DFT results

Within PBEsol, FeCo5Ni2 in I4/mmm is found to have a mean density of states in a window of roughly ±0.2 eV centred on EF of 1.118 states/eV per atom, a spin polarisation near the Fermi level of -67.36 %, a VRH shear modulus G of 108.0 GPa, a Hill-averaged Young's modulus of 280.4 GPa, a C11 of 313.6 GPa and a C12 of 203.1 GPa.

Within PBEsol, the (001) surface of WPt₁₂ intermetallic in Im3̄ (7.4 Å film) is found to have a mean density of states in a window of roughly ±0.2 eV centred on EF of 1.161 states/eV per atom.

The (110) surface of PuRu intermetallic in Pm3̄m (4.7 Å film) was studied in PBEsol (remark: doubtful), where its mean density of states in a window of roughly ±0.2 eV centred on EF equals 2.890 states/eV per atom, its spin polarisation near the Fermi level equals 71.81 % and its largest atomic spin magnetic moment equals 4.893 μB.

The (101) surface of Ta₄VMo intermetallic in P4/mmm (12.1 Å film) was studied in HSE06, where its mean density of states in a window of roughly ±0.2 eV centred on EF equals 0.833 states/eV per atom.

strontium palladium copper arsenide (Sr₂PdCuAs₂) in P6̄m2 was studied in HSE06, where its mean density of states in a window of roughly ±0.2 eV centred on EF equals 0.170 states/eV per atom.

Within PBEsol, the (110) surface of BaCuSn in C2/m (12.4 Å film) is found to have a mean density of states in a window of roughly ±0.2 eV centred on EF of 0.613 states/eV per atom.

Hf2Ru6C in Fm-3m was studied in r2SCAN+SOC, where its mean density of states in a window of roughly ±0.2 eV centred on EF equals 0.879 states/eV per atom.

Within PBEsol, the (112̄0) surface of Ba₄PdCuZn₂ intermetallic in P6̄m2 (6.7 Å film) (remark: doubtful) is found to have a mean density of states in a window of roughly ±0.2 eV centred on EF of 0.962 states/eV per atom.

The (110) surface of Ti₂MoAu intermetallic in P4/mmm (4.5 Å film) was studied in PBEsol, where its mean density of states in a window of roughly ±0.2 eV centred on EF equals 0.903 states/eV per atom.

The (110) surface of Ta₅Mo₄Co intermetallic in P4/mmm (9.0 Å film) was studied in vdW-DF3-opt1, where its mean density of states in a window of roughly ±0.2 eV centred on EF equals 0.854 states/eV per atom.

A film with its surfaces parallel to the (101) planes of MnFe₂Al₃ intermetallic (about 8 Å thick ({310} on the underlying cubic axes)) was studied in AM05, where its mean density of states in a window of roughly ±0.2 eV centred on EF equals 1.110 states/eV per atom, its spin polarisation near the Fermi level equals -49.11 % and its largest atomic spin magnetic moment equals 2.640 μB.

La₄BBrCl₄(010) surface in C2/m (8.2 Å film) was studied in r2SCAN+SOC, where its mean density of states in a window of roughly ±0.2 eV centred on EF equals 0.624 states/eV per atom.

Within rev-vdW-DF2, a nanosheet of hafnium niobium telluride (Hf₂NbTe₂) in I4/mmm (3 layers) (remark: doubtful) is found to have a mean density of states in a window of roughly ±0.2 eV centred on EF of 0.518 states/eV per atom.

The (110) surface of BaZn₂ intermetallic in Imma (10.5 Å film) was studied in HISS, where its mean density of states in a window of roughly ±0.2 eV centred on EF equals 0.487 states/eV per atom.

The (110) surface of Ta₄Al₅ intermetallic in I4/mmm (12.5 Å film) was studied in r2SCAN-L, where its mean density of states in a window of roughly ±0.2 eV centred on EF equals 0.469 states/eV per atom.

Within HISS+SOC, lanthanum zinc silicide (LaZnSi) in I4̄m2 is found to have a mean density of states in a window of roughly ±0.2 eV centred on EF of 0.494 states/eV per atom.

A (101) film of Nb8Ru (about 9 Å thick ({310} on the underlying cubic axes), with Ta for the outermost Nb) was studied in r2SCAN, where its mean density of states in a window of roughly ±0.2 eV centred on EF equals 0.952 states/eV per atom.

Hf₃Pd₂NiGaAl₂(010) surface in Amm2 (18.2 Å film) was studied in HSE06, where its mean density of states in a window of roughly ±0.2 eV centred on EF equals 0.345 states/eV per atom.

The (010) surface of vanadium hafnium niobium carbide (VHf₂NbC₄) in C2/m (6.3 Å film) was studied in HSE06, where its mean density of states in a window of roughly ±0.2 eV centred on EF equals 0.227 states/eV per atom.

Within PBEsol, the (110) surface of ZrIrGa2 in Cmcm (7.7 Å film) is found to have a mean density of states in a window of roughly ±0.2 eV centred on EF of 0.503 states/eV per atom.

The (100) surface of FeRhNi2 in I4/mmm (7.1 Å film) was studied in HSE12s, where its mean density of states in a window of roughly ±0.2 eV centred on EF equals 0.255 states/eV per atom, its spin polarisation near the Fermi level equals -33.54 % and its largest atomic spin magnetic moment equals 3.680 μB.

Within HSE06, PtSeTe in P2₁/m is found to have a mean density of states in a window of roughly ±0.2 eV centred on EF of 0.242 states/eV per atom.

The (100) surface of VPd intermetallic in Pnma (13.8 Å film) was studied in PBEsol (remark: doubtful), where its mean density of states in a window of roughly ±0.2 eV centred on EF equals 1.088 states/eV per atom, its spin polarisation near the Fermi level equals 5.72 % and its largest atomic spin magnetic moment equals 1.422 μB.

Within WC, Y₂Pt₄InAl intermetallic in P3̄m1 is found to have a mean density of states in a window of roughly ±0.2 eV centred on EF of 0.514 states/eV per atom.